Simulation summary

crystal & space group & case & functional & remark & theoretical strength in shear τ$_{th}$ (first local maximum of the Cauchy stress) [GPa] \\
\hline
BeCu & Pm$\bar{3}$m & under (110)[001] shear, all other stress components relaxed & RPBE & the same calculation in r2SCAN missed its lab check; in r2SCAN an instability sets in before the peak & 15.5 \\